2H-aluminium nitride, complex formed by a calcium substitutional on aluminum and a zinc substitutional on aluminum, charge +1, spin 3/2, about Cs symmetry, nucleus: Al with 4 N at 1.85 to 1.95 Å, 1.95 Å from the atom with the most spin, mean of 2 alike
functional: DD-PBE0 on HSE06 geometries
remark: a state with opposed spins is lower; the ground state is unsure; the isotropic part lacks core polarization
²⁷Al Fermi contact coupling A_iso: -7.22 MHz
axial part b of the aluminum-27 hyperfine interaction (A∥ = A_iso + 2b): 0.30 MHz